Ti2AlN (P63/mmc), MAX-phase structure, in tension along [0001], other stresses relaxed
functional: r²SCAN
true tensile stress (at 15% tensile strain): 28.6 GPa
true tensile stress (at 17.5% tensile strain): 30.3 GPa
true tensile stress (at 20% tensile strain): 30.9 GPa
true tensile stress (at 22.5% tensile strain): 30.6 GPa
true tensile stress (at 25% tensile strain): 29.7 GPa

TiSi2 (Cmcm), Fe migration by the vacancy mechanism, on Ti's site, paired with a vacancy of Ti, axes a < c < b
functional: r²SCAN
remark: this method missed its lab check; an upper bound
activation energy of diffusion at a fixed vacancy concentration: 4.17 eV

Mo (Im-3m), ordered alloy with Ag on 1 of 16 Mo sites, neutral Mo15Ag cell of symmetry Pm-3m, in tension along [100], other stresses relaxed
functional: r²SCAN
transverse strain (perpendicular to the load and to [010], at 12.5% tensile strain): -3.8 %
transverse strain (perpendicular to the load and to [010], at 13.8% tensile strain): -4.3 %
transverse strain (perpendicular to the load and to [010], at 15% tensile strain): -4.8 %

the reaction CH3CH(CH3)OH* → CH3CH(CH3)O* + H* on Ir(111) precovered with 1.9 (EtCp) per nm², 1.61 nm² cell
functional: harmonic transition-state theory on r²SCAN+rVV10//rev-vdW-DF2
remark: the same calculation in rev-vdW-DF2 missed its lab check on clean surfaces' barriers; may be too fast, as any rise to the separated fragments isn't counted
log10 of the forward rate constant in s⁻¹ (200 °C): 8.3
log10 of the forward rate constant in s⁻¹ (300 °C): 8.9
log10 of the forward rate constant in s⁻¹ (400 °C): 9.4

SiH4 adsorbed on Si-terminated TaSi2(10-12) precovered with 3.9 N(CH3)2 per nm², 1.53 nm² cell
functional: RPBE//rev-vdW-DF2
remark: the same calculation in rev-vdW-DF2 missed its lab check on clean surfaces; the layer rearranges into a higher form than its reference, and a lower one may exist; an adsorbed state may be short-lived
change in adsorption energy from the clean surface (positive if weaker): 0.78 eV

monoclinic ZrO2 (P21/c), Hf on Zr's site next to N on O's site, charge +2, spin 1/2, on the O site with 3 Zr at a mean 2.09 Å, about C1 symmetry, nucleus: O with 1 Hf at 2.13 Å and 3 Zr at 2.14 to 2.29 Å, 2.61 Å from the atom with the most spin
functional: HSE06
principal ¹⁷O hyperfine value (smallest in size): -1.17 MHz
principal ¹⁷O hyperfine value (middle in size): -1.33 MHz
principal ¹⁷O hyperfine value (largest in size): -7.59 MHz
core-polarization part of the isotropic ¹⁷O hyperfine coupling: 1.44 MHz

bare Cu(111), C atom (bonded to 2 H, N and C; one of 2 alike) of intact adsorbed SiH3(NEt2), coverage 1.14 per nm²
functional: r²SCAN ΔSCF on r²SCAN+rVV10 geometries
remark: its lab check passed, but had no case like this
core-level C 1s binding energy (from the Fermi level, calibrated to one measured line): 285.69 eV

m-HfO2, defect pair of a F interstitial defect and a Sr-on-Hf substitution (F(i)–Sr(Hf)), charge -3
functional: r²SCAN
remark: such values missed their lab check
initial-state O 1s binding-energy shift from the perfect crystal (one atom 3.0 Å from the defect's centre, the higher in value of 2 sorts there): -0.43 eV
initial-state O 1s binding-energy shift from the perfect crystal (one atom 3.2 Å from the defect's centre): -0.95 eV
initial-state O 1s binding-energy shift from the perfect crystal (one atom 3.3 Å from the defect's centre): -0.63 eV
initial-state O 1s binding-energy shift from the perfect crystal (one atom 3.4 Å from the defect's centre): -0.88 eV
initial-state O 1s binding-energy shift from the perfect crystal (one atom 3.6 Å from the defect's centre): -0.73 eV
initial-state O 1s binding-energy shift from the perfect crystal (one atom 3.7 Å from the defect's centre): -0.98 eV

bond-breaking step CH3CH2I* → CH2CH2I* + H* on iodine-precovered rhodium (111), 5.0 I nm⁻², 1.01 nm² cell
functional: RPBE//rev-vdW-DF2
remark: an adsorbed state may be short-lived
reverse activation barrier from the separately adsorbed products: 0.45 eV

amorphous In-Zn mixed oxide with a molar In-to-Zn ratio of 1:1, Zn atom (neighbours O at 1.92, 1.94 and 2.03 Å; H at 1.77 Å; nearest metal Zn at 2.73 Å; 1.77 Å from the defect) at an O vacancy holding one H (charge +1; as H on metal; the missing O was bonded to 1 In and 3 Zn; nearest metals Zn at 2.0 Å, In at 2.2 Å, Zn at 2.3 Å, In at 3.0 Å and Zn at 3.1 Å)
functional: r²SCAN
remark: not checked against measurements; a learned potential made the glass; includes a lasting rearrangement of the glass; without the cell's charged background, about 0.2 eV higher per unit of positive charge; with the core hole its sign may differ
initial-state Zn 1s binding-energy shift (relative to its element's mean in the defect-free film): 0.52 eV
initial-state Zn 1s binding-energy shift (relative to the same atom without the defect): 0.63 eV

amorphous InGaZnO4 (cooled at 270 K/ps), O atom (neighbours Zn at 1.93 Å (which has 4 O), Zn at 2.09 Å (4 O), In at 2.18 Å (4 O), In at 2.23 Å (6 O); 3.15 Å from the defect) at an O vacancy (charge 0; the missing O was bonded to 2 In and 1 Ga; nearest metals In at 1.7 Å, In at 1.8 Å, Ga at 2.4 Å, Ga at 3.5 Å and In at 3.7 Å)
functional: r²SCAN with half a core hole
remark: such values missed their lab check; a learned potential made the glass; includes a lasting rearrangement of the glass
shift of the onset of the O K-edge absorption (relative to the same atom without the defect): -0.32 eV
shift of the centroid of the O K-edge absorption (relative to the same atom without the defect): 0.20 eV

MoP (P-6m2), interstitial Mn
functional: r²SCAN
remark: not checked against measurements
solution energy (against bulk Mn): 4.10 eV

gas-phase Rh(C2H4)(acac) + CH4 oxidative addition yielding RhH(C2H4)(acac)(CH3), acac: acetylacetonate
functional: PW6B95-D3(BJ)//ωB97X-D3(BJ)
remark: the same calculation in ωB97M-V missed its lab check on activation energies; the saddle lies below the product
activation enthalpy at 298 K (from separated reactants, singlet path): -1.0 kJ/mol

an O vacancy in amorphous In-Ga-Sn oxide (In:Ga:Sn = 1:1:1)
functional: HSE06
remark: a learned potential made the glass; not checked against measurements
standard deviation over sites of the lowest single-hop barrier (charge +2, the vacancy moves): 0.39 eV

amorphous Ga-Zn mixed oxide with a molar Ga-to-Zn ratio of 1:2, O atom (bonded to 1 Ga and 3 Zn at 1.84 to 2.09 Å) (the higher in coupling of 2 such), defect-free, quenched sample 3
functional: LAK on r²SCAN geometries
remark: such values missed their lab check; a learned potential made the glass
quadrupole coupling C_Q of ¹⁷O: 2.91 MHz

amorphous Ni3Si, melt-quenched, begun with parallel moments
functional: PBEsol
remark: one sample is partly crystalline; a learned potential made the glass
density of states at the Fermi level: 0.72 states/(eV atom)
energy above the Pm-3m crystal: 0.143 eV/atom

WHF5 + SiH4 → WH2F4 + SiH3F ligand-exchange transition state in the gas phase, singlet path
functional: ωB97X-D3(BJ)
Si-F distance (forming bond): 1.88 Å
Si-F Mayer bond order (forming bond): 0.52

corundum (Al2O3), C interstitial defect (C(i)), charge -2
functional: PBEsol (partly with r²SCAN force constants) + T-matrix
remark: not checked against measurements; the defect's scattering is probably a little low; a charged defect's resonance can depend on the cell's size
lowest resonant phonon-scattering frequency (sharp or broad, from the scattering phase shifts): 3.6 THz

Al,Ta co-doped antipolar orthorhombic Pbca HfO2 with 6.25% Al and 6.25% Ta on the cation sites, clamped to the polar phase's (001) plane at -2% biaxial strain, in its own lowest orientation, one quasi-random Hf28Al2Ta2O64 cell
functional: r²SCAN
remark: not checked against measurements
shortest edge of the pseudocubic cell: 4.891 Å
middle edge of the pseudocubic cell: 5.151 Å
longest edge of the pseudocubic cell: 5.200 Å

surface step Co(CH2CHCH2)(CO)3* + O* → Co(CH2CHCH2)(CO)2* + CO2* on the (0001) face of cobalt
functional: RPBE//rev-vdW-DF2
remark: this method puts whole depositions too far uphill; a ligand is bound by another atom than usual
reaction energy (each species adsorbed separately): -0.06 eV

Si vacancy (V_Si) near the interface of a coherent Si0.5Ge0.5 film on Si(001), 7.5 Å into the Si from interface 1, at a site bonded to 4 Si, Fermi level at the VBM of Si0.5Ge0.5, against Si
functional: r²SCAN
remark: one site in one model; not checked against measurements
formation energy (charge +2): 4.84 eV
formation energy (charge +1): 4.39 eV
formation energy (charge 0): 4.00 eV
formation energy (charge -1): 4.04 eV
formation energy (charge -2): 4.20 eV

β-Si3N4(0001) with 6.0 NH2 and 6.0 NH per nm², band of the scissor of NH2 bonded to Si (the lower in wavenumber of 2 such; one mode per cell) at the reacting site after the step N-H* + N-Hf(NH2)3* → (N)2Hf(NH2)2* + NH3 (earlier: HfCl4 binds at N-H and loses Cl as HCl, then NH3 replaces the grafted group's Cl with NH2, releasing HCl (three times)), 1.5 nm² cell
functional: rev-vdW-DF2
remark: such values missed their lab check in r2SCAN+rVV10; the product may have lower forms
harmonic wavenumber: 1480 cm-1

amorphous In-Ga-Zn oxide (In:Ga:Zn = 3:1:1), In atom (bonded to 5 O; 2.51 Å from the defect) at interstitial H (charge +1; as a hydroxyl; nearest metals In at 2.5 Å, Ga at 2.6 Å, In at 2.7 Å, In at 2.7 Å and In at 2.7 Å)
functional: r²SCAN
remark: such values missed their lab check, which had only other elements; a learned potential made the glass; the sign means little, as η is near 1
quadrupole coupling C_Q of ¹¹⁵In: 210 MHz
field-gradient asymmetry η: 0.97

amorphous In-Ga mixed oxide with a molar In-to-Ga ratio of 1:5, Ga atom (bonded to 4 O; 3.71 Å from the defect) (the lower in coupling of 2 such) at interstitial H (charge +1; as a hydroxyl; nearest metals Ga at 2.5 Å, Ga at 2.6 Å, In at 2.8 Å, Ga at 2.8 Å and In at 2.9 Å)
functional: r²SCAN
remark: such values missed their lab check; a learned potential made the glass
quadrupole coupling C_Q of ⁷¹Ga: -9.7 MHz
field-gradient asymmetry η: 0.82